Computed values

CaZn4Ga2Ge2 (P4/mmm, tetragonal) by r²SCAN, for the best-conducting or the mean polarisation => ħω_p of the lowest plasmon (most conductive polarisation or polarisation average) 13.99 eV